Simulation summary

With B3LYP-D4/C-PCM, we obtain for the first transition state in the aqueous cleavage of the Si-O bond of Si(CH3)(OH)2-OSiH3 (a cluster model of a low-k organosilicate) by NH2O⁻ (3 further explicit waters, etchant at 1 mol/L, associative path; at this point: Si-O forms) a Si–O distance to the leaving group of 1.710 Å, an absolute value of the imaginary frequency of 112 cm^-1, a length of the forming Si–O bond of 2.252 Å and a forming bond–leaving group bond angle of 176 deg. Calculations on the third transition state in the aqueous cleavage of the Si-O bond of Si(CH=CH2)(OH)2-OSiH3 (a cluster model of a low-k film or a silane's monolayer) by water (helped by H3PO4) (3 further explicit waters, etchant at 1 mol/L, associative path; at this point: Si-O breaks and H transfer) with B3LYP-D4/C-PCM yield a Si–O distance to the leaving group of 1.921 Å and an absolute value of the imaginary frequency of 680 cm^-1. With B3LYP-D4/C-PCM, we obtain for the TS3 structure on the aqueous-phase pathway for Si–O scission of SiF₃-OSi(OH)₂F (a molecular model of SiO₂) by the OH⁻ anion (3 further explicit waters, etchant at 1 mol/L, associative path; at this point: Si-O forms) a Si–O distance to the leaving group of 1.707 Å, an absolute value of the imaginary frequency of 42 cm^-1, a length of the forming Si–O bond of 2.521 Å and a forming bond–leaving group bond angle of 85 deg. Calculations on gaseous Si(OH)4 with PBE0-D3(BJ) yield a r(Si-O) between the central atom and the ligand of 1.631 Å, an IAO partial charge of the central Si atom of 1.85 e and a Bader partial charge on the Si centre of 3.28 e. Calculations on the first transition state in the aqueous cleavage of the Si-O bond of Si(CH2SiH3)(OH)2-OSiH3 (a cluster model of a low-k film or a silane's monolayer) by F⁻ (3 further explicit waters, etchant at 1 mol/L, associative path; at this point: Si-F forms) with B3LYP-D4/C-PCM yield a Si–O distance to the leaving group of 1.701 Å, an absolute value of the imaginary frequency of 123 cm^-1, a length of the forming Si–F bond of 2.151 Å and a forming bond–leaving group bond angle of 174 deg. Calculations on the fourth transition state in the aqueous cleavage of the Si-O bond of SiF3-OSi(CH3)3 (a cluster model of a silylated oxide or low-k film) by acid hydrolysis with H3O⁺ (3 further explicit waters, etchant at 1 mol/L, associative path; at this point: Si-O breaks) with B3LYP-D4/C-PCM (remark: the vibrations don't confirm a saddle) yield a Si–O distance to the leaving group of 2.466 Å and an absolute value of the imaginary frequency of 23 cm^-1. Calculations on the first transition state in the aqueous cleavage of the Si-O bond of SiF2-O in the ring SiF2O(SiH2O)4 (a cluster model of SiO2) by water (helped by H3PO4) (3 further explicit waters, etchant at 1 mol/L, associative path; at this point: Si-O forms and H transfer) with B3LYP-D4/C-PCM yield a Si–O distance to the leaving group of 1.648 Å, an absolute value of the imaginary frequency of 484 cm^-1, a length of the forming Si–O bond of 1.873 Å and a forming bond–leaving group bond angle of 85 deg. Calculations on the third intermediate in the aqueous cleavage of the Si-O bond of Si(OH)2F-OSiH3 (a cluster model of SiO2) by water (helped by H2SO4) (3 further explicit waters, etchant at 1 mol/L, its parts already together, associative path; at this point: adduct) with B3LYP-D4/C-PCM yield a Si–O distance to the leaving group of 1.926 Å. Calculations on TS2 (Si(OH)₃-OSiH₃ + HF, Si–O cleavage, SiO₂ cluster model, aq.) (2 further explicit waters, etchant at 1 mol/L, associative path; at this point: H transfer) with B3LYP-D4/C-PCM yield a Si–O distance to the leaving group of 1.816 Å and an absolute value of the imaginary frequency of 417 cm^-1. With B3LYP-D4/C-PCM, we obtain for the second transition state in the aqueous cleavage of the Si-O bond of Si(CH3)(OH)2-OH (a cluster model of a low-k organosilicate) by HF2⁻ (3 further explicit waters, etchant at 1 mol/L, associative path; at this point: 2 H transfers) a Si–O distance to the leaving group of 1.701 Å and an absolute value of the imaginary frequency of 562 cm^-1. With ωB97X-D3(BJ), we obtain for the gas-phase reaction Si(OCH3)3(CH2CH2CH3) + cyclo[CH2SiH2CH2SiH2] → Si(OCH3)2(CH2CH2CH3)(CH2SiH2CH2SiH2OCH3) (second reactant: a molecular model of a carbosilane ring of two Si; surface modeled: a low-k organosilicate) a Si–O distance in the product (broken bond) of 4.40 Å, a Mayer bond order (MBO) of the cleaved Si–O bond in the product of 0.00, a length of the newly formed Si–C bond in the product of 1.85 Å, a Mayer bond order between the newly bonded Si and C atoms in the product of 1.09, a length of the newly formed Si–O bond in the product of 1.66 Å and a Mayer bond order between the newly bonded Si and O atoms in the product of 1.06. Calculations on the intermediate in the aqueous cleavage of the Si-O bond of Si(OSiH3)2(OH)-OSiH3 (a cluster model of SiO2) by water (helped by acetic acid) (3 further explicit waters, etchant at 1 mol/L, associative path; at this point: adduct) with B3LYP-D4/C-PCM yield a Si–O distance to the leaving group of 1.758 Å. Calculations on the transition state of the gas-phase ligand metathesis of Nb(CH₃O)₅ with SiH₂Cl₂ yielding Nb(CH₃O)₄Cl and SiH₂ClOCH₃ (step 1 of the 2-step singlet mechanism) with ωB97X-D3(BJ) yield a r(Si–O) for the bond made in the reaction of 2.69 Å and a Mayer bond order of the Si–O bond formed in the reaction of 0.09. Calculations on the first intermediate in the aqueous cleavage of the Si-O bond of Si(OH)F2-OSiH3 (a cluster model of SiO2) by water (3 further explicit waters, in pure water, associative path; at this point: adduct) with B3LYP-D4/C-PCM yield a Si–O distance to the leaving group of 1.645 Å. With B3LYP-D4/C-PCM, we obtain for the first intermediate in the aqueous cleavage of the Si-O bond of SiF3-OSi(OH)3 (a cluster model of SiO2) by HF with H3O⁺ (3 further explicit waters, etchant at 1 mol/L, its parts already together, associative path; at this point: adduct) a Si–O distance to the leaving group of 1.635 Å. Calculations on the second transition state in the aqueous cleavage of the Si-O bond of Si(NHSiH3)2(OH)-OSiH3 (a cluster model of silicon oxynitride) by HF with H3O⁺ (3 further explicit waters, etchant at 1 mol/L, its parts already together, associative path; at this point: H transfer) with B3LYP-D4/C-PCM yield a Si–O distance to the leaving group of 1.647 Å and an absolute value of the imaginary frequency of 912 cm^-1.